{"formula": "orthorhombic LiSb3O4Br2", "sg": "Amm2, no. 38", "case": "-2% (100) biaxial strain", "xc": "DFT (PBEsol)", "V/N [Å^3/atom]": 16.6}
{"formula": "Lu2NbVO8", "sg": "C2", "xc": "DFT (PBEsol)", "remark": "doubtful", "optical constant k at λ = 193 nm": 1.193}